Simulation summary

Calculations on N_{O} in rutile SnO₂ (charge +2, spin 1/2, about C1 symmetry, nucleus: Sn with 6 O at 1.99 to 2.29 Å, 3.3 Å from the atom with the most spin) with DD-PBE0 on HSE06 geometries (remark: this charge is never the stable one) yield a site spin magnetisation (Voronoi-cell integration) of 0.007 electrons. Calculations on interstitial Ru in diamond cubic Si in Fd-3m (charge -1, spin 1/2, about D2d symmetry, nucleus: Si with 4 Si at 2.35 to 2.36 Å, 4.51 Å from the atom with the most spin, mean of 8 alike) with r2SCAN on HSE06 geometries yield a site spin magnetisation (Voronoi-cell integration) of 0.011 electrons. With HSE, we obtain for La_{Al} in α-Al₂O₃ (charge +1, spin 1/2, about C1 symmetry, nucleus: La with 10 O at 2.14 to 3.05 Å, part of the defect, 4.12 Å from the atom with the most spin) a site spin magnetisation (Voronoi-cell integration) of 0.030 electrons, a s-orbital spin population in the atom's PAW sphere of 0.003 electrons, a p contribution to the site's PAW-sphere spin magnetisation of 0.020 electrons, a d-orbital spin population in the atom's PAW sphere of 0.008 electrons and a N_f↑ − N_f↓ in the atom's PAW sphere of 0.002 electrons. Calculations on the (Oᵢ–Si_{Hf}) defect complex in m-HfO₂ (charge -1, spin 1/2, about C1 symmetry, nucleus: Si with 4 O at 1.63 to 1.66 Å, part of the defect, 3.09 Å from the atom with the most spin) with HSE (remark: this charge is never the stable one) yield a site spin magnetisation (Voronoi-cell integration) of 0.012 electrons, a s-orbital spin population in the atom's PAW sphere of -0.001 electrons, a p contribution to the site's PAW-sphere spin magnetisation of 0.001 electrons and a d-orbital spin population in the atom's PAW sphere of 0.007 electrons. Calculations on O on N's site next to a vacancy of N in β-Si3N4 in P63/m (charge -1, spin 1/2, on the N site with 3 Si at a mean 1.73 Å and the N site with 3 Si at a mean 1.74 Å, about Cs symmetry, nucleus: Si with 3 N at 1.73 to 1.78 Å and 1 Si at 2.33 Å, 2.33 Å from the atom with the most spin, mean of 2 alike) with r2SCAN on HSE06 geometries yield a site spin magnetisation (Voronoi-cell integration) of 0.034 electrons. Calculations on the (Oᵢ–F_{C}) defect complex in 4H-SiC (4H polytype, charge 0, spin 1/2, on the quasi-cubic site of C, about Cs symmetry, nucleus: Si with 4 C at 1.87 to 1.90 Å, 3.06 Å from the atom with the most spin) with PBEsol on HSE06 geometries (remark: probably depends on the cell's size) yield a site spin magnetisation (Voronoi-cell integration) of 0.025 electrons. Calculations on Cu_{Si} in zinc blende SiGe in F4̄3m, cubic (an ordered alloy, charge -2, spin 1/2, about Cs symmetry, nucleus: Ge with 1 Cu at 2.32 Å and 3 Si at 2.37 to 2.42 Å, 3.72 Å from the atom with the most spin, mean of 2 alike) with PBEsol on HSE06 geometries yield a site spin magnetisation (Voronoi-cell integration) of 0.053 electrons. Calculations on Cr on Ga's site in InGaZnO4 in P2/m (Ga and Zn ordered in rows, charge 0, spin 3/2, about Cs symmetry, nucleus: Cr with 5 O at 1.90 to 2.04 Å, part of the defect and with the most spin) with DD-PBE0 on HSE06 geometries yield a site spin magnetisation (Voronoi-cell integration) of 2.814 electrons. With r2SCAN on HSE06 geometries, we obtain for the (Oᵢ–Hf_{Si}) defect complex in quartz (SiO₂) in P3₂21, trigonal (charge -1, spin 1/2, about C1 symmetry, nucleus: Hf with 5 O at 1.94 to 2.05 Å, part of the defect, 2.04 Å from the atom with the most spin) a site spin magnetisation (Voronoi-cell integration) of -0.017 electrons. Calculations on the (V_{O}–V_{O}) defect complex in hexagonal La₂O₃ in P3̄m1, trigonal (charge -2, spin 1, on the O site with 6 La at a mean 2.73 Å and the O site with 4 La at a mean 2.39 Å, about Cs symmetry, nucleus: La with 5 O at 2.35 to 2.88 Å, 3.81 Å from the atom with the most spin, mean of 2 alike) with PBEsol on HSE06 geometries yield a site spin magnetisation (Voronoi-cell integration) of 0.165 electrons. With r2SCAN on HSE06 geometries, we obtain for Cᵢ in cubic GaAs (charge +1, spin 1/2, about C2v symmetry, nucleus: C with 1 Ga at 1.90 Å and 2 As at 1.92 Å, part of the defect and with the most spin) a site spin magnetisation (Voronoi-cell integration) of 0.693 electrons. Calculations on V_{Ga} in cubic GaP (charge -1, spin 1, about C3v symmetry, nucleus: Ga with 4 P at 2.36 to 2.39 Å, 2.36 Å from the atom with the most spin, mean of 6 alike) with r2SCAN on HSE06 geometries yield a site spin magnetisation (Voronoi-cell integration) of 0.015 electrons. With HSE, we obtain for the (Hᵢ–Fe_{Ga}) defect complex in monoclinic Ga₂O₃ (charge +1, spin 5/2, on the Ga site with 6 O at a mean 2.00 Å, about Cs symmetry, nucleus: Fe with 6 O at 1.92 to 2.16 Å, part of the defect and with the most spin) a site spin magnetisation (Voronoi-cell integration) of 4.294 electrons, a s-orbital spin population in the atom's PAW sphere of 0.014 electrons, a p contribution to the site's PAW-sphere spin magnetisation of 0.025 electrons and a d-orbital spin population in the atom's PAW sphere of 4.215 electrons. With r2SCAN on HSE06 geometries, we obtain for N on O's site next to interstitial H in monoclinic ZrO2 in P21/c (charge -1, spin 1/2, on the O site with 3 Zr at a mean 2.09 Å, about C1 symmetry, nucleus: Zr with 7 O at 2.03 to 2.28 Å, 3.35 Å from the atom with the most spin) (remark: this charge is never the stable one) a site spin magnetisation (Voronoi-cell integration) of 0.056 electrons.